Within N12, a (001)-oriented AgPd4 surface (space group Immm) (20.8 Å film) is found to have a calculated band gap of 0.00 eV.
A neutral At vacancy in AgAt (silver astatide) (space group F-43m) (32-atom cell, At-rich) was studied in rSCAN (remark: doubtful: it includes the strain energy of another functional's geometry), where its defect formation energy equals 2.12 eV.
FrLuSe2 (space group R-3m) was studied in optB86b-vdW, where its hole mass (harmonic mean over directions) equals 0.393 m_e.
a (010)-oriented AsBa2GaSn surface (space group P2_1/m) (9.2 Å film) was studied in HSE, where its calculated smallest direct gap equals 0.338 eV.
Within HSE, a (110)-oriented FeNZr3 surface (space group Cmcm) (12.5 Å film) is found to have a work function of 2.95 eV.
A neutral Cu-on-Y antisite (18-fold site) in Cu5Pt5Y2 (space group Pmmm) (24-atom cell, from the pure elements) was studied in PET-OMat-S (machine-learned potential), where its defect formation energy equals 4.23 eV.
A Sc dopant on a Be site in BeP2 (beryllium diphosphide) (space group P4_12_12) (1 in 16) was studied in r²SCAN, where its lattice constant a equals 4.822 Å, its lattice constant c equals 17.21 Å, its mean distance from the doped site to its 4 nearest neighbours equals 2.564 Å and its change in volume per atom equals 1.570 %.
Within optPBE-vdW, a neutral La vacancy (6-fold site) in CuLa3N3 (space group P4/mmm) (28-atom cell, from the pure elements) (remark: doubtful: it includes the strain energy of another functional's geometry) is found to have a defect formation energy of 4.84 eV.